DFT results

Calculations on CSi$_3$ (space group R$\bar{3}$m, #166) with GFN1-xTB (tight binding) yield a density of electronic states g(E) within roughly 0.4 eV on either side of the Fermi level of 0.133 states/eV per atom. With optB88-vdW, we obtain for bismuth incorporated on the scandium sublattice in scandium tantalum hydride (ScTaH$_2$) (space group Pmmm, #47) (12.5% Bi-doped, -0.75% (001) epitaxial strain ({001} in tetragonal indexing)) a density of electronic states g(E) within roughly 0.4 eV on either side of the Fermi level of 0.413 states/eV per atom. With DFT (LDA), we obtain for antimony incorporated on the tellurium sublattice (site 2 of 2) in SSeSn$_2$Te$_2$ (space group P3m1, #156) (site fraction 1/8) a density of electronic states g(E) within roughly 0.4 eV on either side of the Fermi level of 0.478 states/eV per atom. Calculations on bismuth incorporated on the selenium sublattice in NbSe$_2$TaTe$_2$ (space group P$\bar{6}$m2, #187) (site fraction 1/8) with PBE+D3(BJ) (remark: doubtful) yield a density of electronic states g(E) within roughly 0.4 eV on either side of the Fermi level of 0.826 states/eV per atom.